Task: estimate the r2SCAN+rVV10 result for a Cu adatom on Re(0001) (remark: this method missed its lab check on barriers).
Answer: hopping diffusion barrier in the easiest direction 0.194 eV

Q: What does DFT (PBEsol) give for a single Ga atom adsorbed on monolayer hexagonal BN (remark: the same calculation in r2SCAN+rVV10 missed its lab check on barriers)?
A: The hopping diffusion barrier in the easiest direction is 0.029 eV.

Q: What does r2SCAN+rVV10 give for an isolated Mg adatom on the bare TaC(100) surface (remark: this method missed its lab check on barriers)?
A: The hopping diffusion barrier in the easiest direction is 0.272 eV.

Q: What does DFT (PBEsol) give for a Fe adatom on Ta(100) (remark: the same calculation in r2SCAN+rVV10 missed its lab check on barriers; functionals disagree on its spin)?
A: The hopping diffusion barrier in the easiest direction is 1.255 eV.

Q: What does DFT (PBEsol) give for a single Co adatom on two layers of pseudomorphic Ag on Ru(0001) (remark: not checked against measurements; the adatom is metastable, as it's lower once it enters or rearranges the surface; it may sink or react before it hops; the adatom is partly embedded, or the surface buckles under it; the added element's arrangement is assumed)?
A: The hopping diffusion barrier in the easiest direction is 0.046 eV.

Q: What does rev-vdW-DF2 give for a single Ta adatom on bare InP(110) (remark: the same calculation in r2SCAN+rVV10 missed its lab check on barriers; the adatom is metastable, as it's lower once it enters or rearranges the surface; it may sink or react before it hops; it lies within the top layers, so is no ordinary adatom)?
A: The hopping diffusion barrier in the easiest direction is 2.020 eV.

Task: estimate the r2SCAN+rVV10 result for an Al adatom on Mg(0001) (remark: this method missed its lab check on barriers).
Answer: hopping diffusion barrier in the easiest direction 0.020 eV

Q: What does r2SCAN+rVV10 give for a Ni adatom on Mo(100) (remark: this method missed its lab check on barriers; the slab's magnetism may be an artefact)?
A: The hopping diffusion barrier in the easiest direction is 1.137 eV.